| Compound | Space group | System | Functional | Remark | Electron effective mass m* [mₑ] |
|---|---|---|---|---|---|
| K₂MnCl₆ | Fm3̄m | - | PBEsol | - | 0.76 |
| HfGeO₄ | I4₁/amd | - | LDA | - | 0.46 |
| RbZnAuTe₂ | Cmme | - | mBJ | - | 0.51 |
| Tl₂ReBr₆ | C2/m | - | rVV10 | not the ground state | 0.82 |
| Sr6Te5Se | C2/m | - | r²SCAN | doubtful | 0.36 |
| K2MnGeF6 | R-3 | - | PBEsol+U | - | 0.96 |
| KLi₂AgI₄ | Aem2 | - | PBEsol | - | 0.35 |
| Ca₂BiF | P4/nmm | - | HSEsol+SOC | - | 0.22 |
| ZrGeO4 | I41/amd | - | SCAN | - | 0.58 |
| InAl₄P₃As₂ | Imm2 | - | PBEsol | doubtful | 0.33 |
| Li₂MgZnN₂ | R3m | - | LDA | - | 0.20 |
| HfZrMo4O16 | C2/m | - | SG4 | - | 1.01 |
| In₂Sb₄O₈BrCl | I4/mmm | - | revTPSS | - | 0.25 |
| K₃AgH₄ | Imm2 | - | PBEsol | - | 0.69 |
| Mg₂GeO₄ | P3̄m1 | - | r2SCAN+D3(BJ) | - | 0.40 |
| CsKTeSe | P3m1 | - | TASK | - | 0.45 |
| Sc₂CrH₆ | Fm3̄m | - | r²SCAN | - | 0.61 |
| BaSr₂Sc₂O₆ | I4/mmm | - | r²SCAN | - | 1.06 |
| CuSe₂Cl | P2₁/c | 2D slab, 3 monolayers | rVV10 | - | 1.00 |
| LiTaO₂ | P6₃/mmc | - | LDA | doubtful | 1.42 |
| RbKScSbTe₄ | P2/m | - | mBEEF | - | 0.24 |
| MgBeHg₆S₈ | F4̄3m | - | HSE12 | - | 0.15 |
| Hf₃ZrS₂Se₆ | Pm | - | r2SCAN+D3(BJ) | - | 0.51 |
| Li₃Al₂GaS₆ | Cm | - | PBEsol | doubtful | 0.41 |
| KPdH | Cmcm | - | HSE06 | - | 0.50 |
| Zr₂TiS₆ | C2/m | - | r2SCAN-L | doubtful | 0.82 |
| Ca₂GeS₄ | Fddd | - | r²SCAN | - | 0.61 |
| Cs2Ca2H2ClF3 | Fmmm | - | PBEsol | - | 0.60 |
| Ca₂ZnO₃ | Immm | - | r²SCAN | - | 0.38 |
| Bi₂InS₄I | C2/m | - | LDA | - | 0.36 |
| Fr3K2AgSb2 | R-3m | - | PBEsol | - | 0.13 |
| Y₃Sc₂InN₆ | Pmm2 | - | SCAN | doubtful | 0.28 |